gas-phase ion-pair formation e⁻ + GeCl2(thf) → GeCl2⁻ + THF⁺ + e⁻, thf: tetrahydrofuran | r²SCAN-D4//ωB97X-D3(BJ) (remark: not checked against measurements) | thermochemical threshold at 0 K: 8.21 eV
gas-phase ion-pair formation e⁻ + GaCl3(py) → GaCl2(py)⁺ + Cl⁻ + e⁻, py: pyridine | r²SCAN-D4//ωB97X-D3(BJ) (remark: not checked against measurements) | thermochemical threshold at 0 K: 6.99 eV
gas-phase dissociative ionization e⁻ + MoCp2Br2 → MoCp2Br + Br⁺ + 2 e⁻ | PBE0-D3(BJ)//ωB97X-D3(BJ) (remark: not checked against measurements) | thermochemical threshold at 0 K: 14.13 eV
gas-phase dissociative ionization e⁻ + BCl2(OEt) → BCl2⁺ + OEt + 2 e⁻ | CCSD(T)//ωB97X-D3(BJ) (remark: not checked against measurements; a structure keeps a stray imaginary mode) | thermochemical threshold at 0 K: 13.21 eV
gas-phase dissociative ionization e⁻ + Zr(SiMe3)Cl3 → ZrCl3 + SiMe3⁺ + 2 e⁻ | r²SCAN-D4//ωB97X-D3(BJ) (remark: not checked against measurements) | thermochemical threshold at 0 K: 8.55 eV
gas-phase dissociative electron attachment e⁻ + 4-NCC6H4NH2 → C7H5N2 (SMILES N#Cc1ccc([NH])cc1) + H⁻, parent molecule: 4-aminobenzonitrile | PBE0-D3(BJ)//ωB97X-D3(BJ) (remark: not checked against measurements) | thermochemical threshold at 0 K: 3.31 eV
gas-phase reaction e + VO2Br → VOBr + O⁺ + 2e | ωB97M-V//ωB97X-D3(BJ) (remark: not checked against measurements; unsure, as CCSD(T) disagrees) | thermochemical threshold at 0 K: 18.69 eV
electron-impact ion-pair formation from gas-phase Ir(NH2) giving Ir⁺ + NH2⁻ | CCSD(T)//ωB97X-D3(BJ) (remark: not checked against measurements; a ground state's spin is unsure) | thermochemical threshold at 0 K: 11.05 eV